DFT results

Task: estimate the r²SCAN+rVV10 + harmonic transition-state theory on rescaled rev-vdW-DF2 geometries and vibrations result for inward diffusion of C at the Nb(110) surface (1.6 C atoms/nm², from its most stable site on the surface to that up to 2.15 Å deep).
Answer: lg(k/s⁻¹) at 200 °C 1.1, lg(k/s⁻¹) at 300 °C 3.2 and lg(k/s⁻¹) at 400 °C 4.7

Q: What does BEEF-vdW + harmonic transition-state theory on rescaled rev-vdW-DF2 geometries and vibrations give for nitrogen in-diffusion at Mo(110) (θ_N = 10.7 nm⁻² (6 atoms/cell), least-bound atom, IS: lowest subsurface minimum at depth ≤ 2.15 Å, FS: lowest minimum at depth 2.15–4.3 Å, rest of the adlayer still adsorbed) (remark: not checked against measurements)?
A: The lg(k/s⁻¹) at 200 °C is -5.5, the lg(k/s⁻¹) at 300 °C is -2.3 and the lg(k/s⁻¹) at 400 °C is 0.0.